First-principles data

- ZrO2 in P42/nmc, (100) surface, 7.2 Å film: DFT-r2SCAN (remark: doubtful: the cells may differ in a second way, such as a distortion that only some of them made, so their differences needn't come from the stated change) electron affinity 2.17 eV; vs observed: ZrO2 (phase not stated): electron affinity = 2.07 eV